According to PET-OMAD-S+D3(BJ) (machine-learned potential), hafnium(IV) nitride (Hf3N4) [#62] has an E_form of -1.9 eV atom⁻¹.

At the MS1 level, a slab cut parallel to the (110) plane of MoRu3Si2 (ca. 8 Å thick, in the ordered crystal's own setting) shows a vacuum work function of 4.7 eV.

According to r²SCAN, a neutral interstitial H atom (H_i) in VIr6Rh [#123] (32-atom host supercell) has a largest host-atom relaxation distance of 0.097 Å.

At the GGA-PBEsol level, a (001) film of Ni4Au2Sn7 (about 8 Å thick (on the ordered crystal's own axes), with In for the outermost Sn) shows a theoretical band gap Eg of 0.0 eV.

According to PET-OMat-S (machine-learned potential), Co2BiO6 [#162] has a volume per atom of 11 Å³/atom.

At the r2SCAN+SOC level, ScPtAg [P4/nmm] shows a mean density of states in a window of roughly ±0.4 eV centred on EF of 0.493 states/eV per atom.

According to MACE-MPA-0 (machine-learned potential), Zr-site Sc (ScZr) in MgZr2 [#12] (1-in-24 replacement) has a substitution energy E_sub of -0.2 eV.

According to HSE, a neutral Se vacancy (site 2 of 4) in BaGe3Se4 [Pm] (32-atom cell) has a theoretical largest Eg near the Fermi energy of 0.742 eV and a theoretical electronic gap between occupied and empty levels of 0.278 eV.

According to GGA-PBEsol, La4Cu6ZnCdSn8 [#121] has a theoretical band gap Eg of 0.0 eV.

According to r²SCAN, V3WIr4 [#44] has a theoretical band gap Eg of 0.0 eV.

According to LDA, Y2AuSi2(100) [#127] (t_film = 10.2 Å) (remark: doubtful: it includes the strain energy of another functional's geometry) has a surface energy of 1.7 J/m².

According to GAM, Ba-site Sr (SrBa) (6-fold site) in Ba3Mg2As4 [#12] (1-in-12 replacement) has a theoretical electronic gap between occupied and empty levels of 0.000 eV.